DFT results

Compound, Symmetry, Functional, Result
W, Im-3m, DFT-LDA, density of states within about 0.2 eV of the Fermi energy 0.469 states/eV per atom; ⟨v_F⟩ 8.260 10⁵ m/s
monoclinic NbPtS4, "C2/m, no. 12", DFT (r2SCAN), density of states within about 0.2 eV of the Fermi energy 0.598 states/eV per atom